DFT results

C12H16N4O6S [#4] by r²SCAN+rVV10 -> mean Bader charge (C) 0.68 e, mean Bader charge (H) 0.25 e, mean Bader charge (O) -1.20 e, mean Bader charge (N) -1.29 e, mean Bader charge (S) 0.21 e
EuAl2Te4 [#125] by r²SCAN+rVV10 -> mean Bader charge (Eu) 1.44 e, mean Bader charge (Al) 1.99 e, mean Bader charge (Te) -1.36 e
Fe2Pd(P2O7)2 [#14] by r²SCAN+U -> mean Bader charge (Fe) 2.10 e, mean Bader charge (Pd) 1.01 e, mean Bader charge (P) 3.90 e, mean Bader charge (O) -1.49 e
KBa2ReO6 [P21/c] by r2SCAN -> mean Bader charge (K) 0.83 e, mean Bader charge (Ba) 1.63 e, mean Bader charge (Re) 3.11 e, mean Bader charge (O) -1.20 e
ThOI [#166] by r²SCAN+rVV10 -> mean Bader charge (Th) 2.17 e, mean Bader charge (O) -1.44 e, mean Bader charge (I) -0.65 e
Ca2GdO3 [P-3m1] by r2SCAN -> mean Bader charge (Ca) 1.48 e, mean Bader charge (Gd) 1.61 e, mean Bader charge (O) -1.52 e
Y2O2(SO4) [#15] by r2SCAN -> mean Bader charge (Y) 2.27 e, mean Bader charge (S) 4.10 e, mean Bader charge (O) -1.44 e
CoSc2SnO6 [#146] by r²SCAN+U -> mean Bader charge (Co) 1.41 e, mean Bader charge (Sc) 2.11 e, mean Bader charge (Sn) 2.51 e, mean Bader charge (O) -1.36 e
PtNb8S20 [#12] by r²SCAN+rVV10 -> mean Bader charge (Pt) 0.15 e, mean Bader charge (Nb) 1.80 e, mean Bader charge (S) -0.73 e
PbCd(BO3)2 [#148] by r2SCAN -> mean Bader charge (Pb) 2.25 e, mean Bader charge (Cd) 1.44 e, mean Bader charge (B) 2.41 e, mean Bader charge (O) -1.42 e
HfTiCr4 [#216] by r2SCAN -> mean Bader charge (Hf) 1.25 e, mean Bader charge (Ti) 1.28 e, mean Bader charge (Cr) -0.63 e
La2Ni4BiAs3 [P-4m2] by r2SCAN -> mean Bader charge (La) 1.54 e, mean Bader charge (Ni) -0.21 e, mean Bader charge (Bi) -0.02 e, mean Bader charge (As) -0.75 e
Ac3Cu2AlO9 [P-3m1] by r2SCAN -> mean Bader charge (Cu) 1.41 e, mean Bader charge (Al) 2.58 e, mean Bader charge (Ac) 2.29 e, mean Bader charge (O) -1.36 e
Ca2Pt3Si5 [#72] by r2SCAN -> mean Bader charge (Ca) 1.41 e, mean Bader charge (Pt) -1.78 e, mean Bader charge (Si) 0.50 e
Nb4ZnInC2 [P-6m2] by r2SCAN -> mean Bader charge (Nb) 1.25 e, mean Bader charge (Zn) -0.66 e, mean Bader charge (In) -0.54 e, mean Bader charge (C) -1.89 e
TaNb6 [I4/mmm] by r2SCAN -> mean Bader charge (Ta) -0.12 e, mean Bader charge (Nb) 0.02 e
KAm2F8 [#12] by r2SCAN -> mean Bader charge (K) 0.92 e, mean Bader charge (Am) 2.56 e, mean Bader charge (F) -0.75 e
C12H9Cl3INO [P-1] by r²SCAN+rVV10 -> mean Bader charge (C) 0.09 e, mean Bader charge (H) 0.22 e, mean Bader charge (O) -1.23 e, mean Bader charge (N) -1.22 e, mean Bader charge (I) 0.09 e, mean Bader charge (Cl) -0.23 e
CdSb-type ZnSb by r2SCAN -> mean Bader charge (Zn) 0.33 e, mean Bader charge (Sb) -0.33 e
YGa2Ge [#123] by r2SCAN -> mean Bader charge (Y) 1.54 e, mean Bader charge (Ga) -0.36 e, mean Bader charge (Ge) -0.82 e
Nb12VAl3 [#47] by r2SCAN -> mean Bader charge (Nb) 0.07 e, mean Bader charge (V) 0.10 e, mean Bader charge (Al) -0.30 e
TlBaSBr [R3m] by r²SCAN+rVV10 -> mean Bader charge (Tl) 0.58 e, mean Bader charge (Ba) 1.48 e, mean Bader charge (S) -1.27 e, mean Bader charge (Br) -0.79 e
Ba3Au3Al [#12] by r2SCAN -> mean Bader charge (Ba) 1.20 e, mean Bader charge (Au) -1.59 e, mean Bader charge (Al) 1.18 e
Mo2Ni6Cu [#136] by r2SCAN -> mean Bader charge (Mo) 0.75 e, mean Bader charge (Ni) -0.23 e, mean Bader charge (Cu) -0.12 e